DFT results

Q: What does DFT (r2SCAN) give for AlAu$_4$Ag$_4$ in I4/mmm?
A: The mean Bader effective charge Q$_B$ of Ag is 0.13 e, the mean Bader effective charge Q$_B$ of Au is -0.56 e and the mean Bader effective charge Q$_B$ of Al is 1.71 e.